Calculations on MoNbCo6 in P4/mmm with SevenNet-l3i5 (machine-learned potential) yield a bulk modulus of 238 GPa.